TiN(100) (clean surface), bis(ethylbenzene)molybdenum adsorbed on a full inhibitor layer of 3-hexyne (bound by hexyne → C6H9* + ½ H2; 2.8 per nm²), less one molecule per cell,, 1.78 nm² periodic slab model by transition-state theory on optB88-vdW//r2SCAN+rVV10 (remark: not checked against measurements; a structure isn't fully relaxed; with estimated vibrations) → Arrhenius activation energy of molecular desorption at 250 °C 1.11 eV, log10 of the first-order rate constant for molecular desorption in s⁻¹ at 150 °C 5.3, log10 of the first-order rate constant for molecular desorption in s⁻¹ at 250 °C 7.8, log10 of the first-order rate constant for molecular desorption in s⁻¹ at 350 °C 9.5
bare (0001) face of ruthenium, RuO4 adsorbed on a full inhibitor layer of acetylacetone (enol) (bound by Hacac → C5H7O2* + ½ H2; 2.5 per nm²), 1.57 nm² periodic slab model by transition-state theory on optB88-vdW//r2SCAN+rVV10 (remark: not checked against measurements; its electronic state is in doubt; with estimated vibrations) → Arrhenius activation energy of molecular desorption at 250 °C 1.54 eV, log10 of the first-order rate constant for molecular desorption in s⁻¹ at 150 °C -0.7, log10 of the first-order rate constant for molecular desorption in s⁻¹ at 250 °C 2.9, log10 of the first-order rate constant for molecular desorption in s⁻¹ at 350 °C 5.2
amorphous Si3N4, surface groups: 4.3 NH2/nm² + 4.3 NH/nm², benzoic acid adsorbed, 1.16 nm² periodic slab model by transition-state theory on HSE06-D3(BJ)//r2SCAN+rVV10 (remark: not checked against measurements; one patch of a glass that a learned potential made; the slab has a lower form) → Arrhenius activation energy of molecular desorption at 250 °C 1.19 eV, log10 of the first-order rate constant for molecular desorption in s⁻¹ at 150 °C 4.1, log10 of the first-order rate constant for molecular desorption in s⁻¹ at 250 °C 6.8, log10 of the first-order rate constant for molecular desorption in s⁻¹ at 350 °C 8.7, log10 of the first-order rate constant for molecular desorption in s⁻¹ at 450 °C 10.0
amorphous SiO2 with 4.1 OH per 100 Å² of surface, tris(dimethylamino)(methyl)silane adsorbed, 1.45 nm² periodic slab model by transition-state theory on ωB97M-V//r2SCAN+rVV10 (remark: not checked against measurements; one patch of a glass that a learned potential made; the slab has a lower form) → Arrhenius activation energy of molecular desorption at 250 °C 1.12 eV, log10 of the first-order rate constant for molecular desorption in s⁻¹ at 150 °C 7.1, log10 of the first-order rate constant for molecular desorption in s⁻¹ at 250 °C 9.7, log10 of the first-order rate constant for molecular desorption in s⁻¹ at 350 °C 11.4, log10 of the first-order rate constant for molecular desorption in s⁻¹ at 450 °C 12.6